Computed values

Cu3Ta (P4/mmm) (on the lattice of FeCu3) was studied in HSE06, where its near-Fermi-level density of states (DOS, window half-width ≈ 0.4 eV) equals 0.816 states/eV per atom and its frequency of the highest optical mode at Γ in the computed cell equals 213.4 cm-1.